RPBE//rev-vdW-DF2 predicts that the reaction Co(CH2CHCH2)(CO)3(g) + 1/2 CH3OH(g) → Co(s) + 3/2 CH2CCH2(g) + 3/2 CO2(g) + 1/2 HCHO(g) (remark: this method missed its lab check, putting depositions too far uphill) has a reaction energy (electronic) of 1.21 eV, a reaction free energy ΔG(T = 200 °C, pi = 1 bar for each gas) of -0.21 eV, a reaction free energy ΔG(T = 300 °C, pi = 1 bar for each gas) of -0.47 eV and a reaction free energy ΔG(T = 400 °C, pi = 1 bar for each gas) of -0.73 eV.
optB88-vdW//rev-vdW-DF2 predicts that solid tungsten formation via WBr5(g) + 5/3 NH3(g) → W(s) + 5/6 N2(g) + 5 HBr(g) (remark: this method missed its lab check, putting depositions too far uphill) has a reaction energy (electronic) of 2.59 eV, a reaction free energy ΔG(T = 200 °C, pi = 1 bar for each gas) of 0.05 eV, a reaction free energy ΔG(T = 300 °C, pi = 1 bar for each gas) of -0.35 eV and a reaction free energy ΔG(T = 400 °C, pi = 1 bar for each gas) of -0.76 eV.
RPBE//rev-vdW-DF2 predicts that the reaction Sc(N(CH3)2)3(g) + 1/3 Si3H8(g) → ScSi(s) + 3 CH3NCH2(g) + 17/6 H2(g) (remark: this method missed its lab check, putting depositions too far uphill) has a reaction energy (electronic) of 2.35 eV, a reaction free energy ΔG(T = 200 °C, pi = 1 bar for each gas) of -0.92 eV, a reaction free energy ΔG(T = 300 °C, pi = 1 bar for each gas) of -1.49 eV and a reaction free energy ΔG(T = 400 °C, pi = 1 bar for each gas) of -2.06 eV.
r2SCAN+rVV10//rev-vdW-DF2 predicts that the reaction Ru(acac)2(CO)2(g) + 6 AlH3(N(CH3)3)(g) → RuAl6(s) + 6 N(CH3)3(g) + 2 CH3CHCH2(g) + 6 CO(g) + 10 H2(g) (acac: acetylacetonate) (remark: this method missed its lab check, putting depositions too far uphill) has a reaction energy (electronic) of 6.38 eV, a reaction free energy ΔG(T = 200 °C, pi = 1 bar for each gas) of -5.77 eV, a reaction free energy ΔG(T = 300 °C, pi = 1 bar for each gas) of -8.05 eV and a reaction free energy ΔG(T = 400 °C, pi = 1 bar for each gas) of -10.35 eV.
RPBE//rev-vdW-DF2 predicts that the reaction NiCl2(g) + HCHO(g) → Ni(s) + CO(g) + 2 HCl(g) (remark: this method missed its lab check, putting depositions too far uphill) has a reaction energy (electronic) of -0.61 eV, a reaction free energy ΔG(T = 200 °C, pi = 1 bar for each gas) of -1.24 eV, a reaction free energy ΔG(T = 300 °C, pi = 1 bar for each gas) of -1.34 eV and a reaction free energy ΔG(T = 400 °C, pi = 1 bar for each gas) of -1.44 eV.
optB88-vdW//rev-vdW-DF2 predicts that the reaction Mo(CH2CHCH2)Cp(CO)2(g) + 14/3 O3(g) → Mo(s) + 6 CO2(g) + 4 CO(g) + 5 H2(g) (remark: this method missed its lab check, putting depositions too far uphill) has a reaction energy (electronic) of -30.22 eV, a reaction free energy ΔG(T = 200 °C, pi = 1 bar for each gas) of -37.07 eV, a reaction free energy ΔG(T = 300 °C, pi = 1 bar for each gas) of -38.31 eV and a reaction free energy ΔG(T = 400 °C, pi = 1 bar for each gas) of -39.56 eV.
RPBE//rev-vdW-DF2 predicts that the reaction Ni(iPr-dad)2(g) + AlH3(N(CH3)3)(g) → NiAl(s) + 2 iPr-dad(g) + N(CH3)3(g) + 3/2 H2(g) (iPr-dad: 1,4-diisopropyl-1,4-diazabutadiene) (remark: this method missed its lab check, putting depositions too far uphill) has a reaction energy (electronic) of -1.78 eV, a reaction free energy ΔG(T = 200 °C, pi = 1 bar for each gas) of -3.83 eV, a reaction free energy ΔG(T = 300 °C, pi = 1 bar for each gas) of -4.22 eV and a reaction free energy ΔG(T = 400 °C, pi = 1 bar for each gas) of -4.62 eV.